Computed values

| Formula | Method | Remark | Activation barrier relative to the adsorbed reactant [eV] |
|---|---|---|---|
| CH₂NH₂(a) → CH₂(a) + NH₂(a), IrAl(110), Al/Ir termination | rev-vdW-DF2 | this method missed its lab check | 1.12 |